First-principles data

1. aluminum adatom on free-standing single-layer 1T-SnSe2: r2SCAN+rVV10 (remark: the same atoms are lower as another defect; such values missed their lab check) transition level above valence band (+2/+1) -0.61 eV, transition level below conduction band (+2/+1) 1.71 eV, transition level relative to the vacuum level (+2/+1) -6.94 eV